Calculated properties

## Bi₂BrI₃Cl₂, free-standing 2D crystal
PET-MAD-S 1.6+D3(BJ) (machine-learned potential) results
ΔE_mix vs. isostructural 2D Bi₂BrI₅ and 2D Bi₂BrCl₅: 4.424 meV/atom